Task: estimate the r2SCAN result for an O vacancy with 2 N in place of 2 O beside it near the interface of orthorhombic HfO2(100) on amorphous SiO2 (0.7 Å into the orthorhombic HfO2 from interface 1) (remark: one site in one model; involves a charge at which two N have bonded as N2 or its anion; the defect moves or rebonds away from this site; includes a wider rearrangement of the stack; its depth differs with its charge; the same calculation in HSE06 missed its lab check).
Answer: E(+6/+4) − E_v, orthorhombic HfO2 0.70 eV

Task: estimate the r2SCAN result for hydrogen interstitial near the interface between orthorhombic HfO2(100) and amorphous Al2O3 (3.5 Å into the amorphous Al2O3 from interface 1, bonded to 1 O at charge +1, bonded to 2 Al at charge -1) (remark: one site in one model; a metastable level in HSE06; its depth differs with its charge; the same calculation in HSE06 missed its lab check).
Answer: E(+1/0) − E_v, orthorhombic HfO2 4.76 eV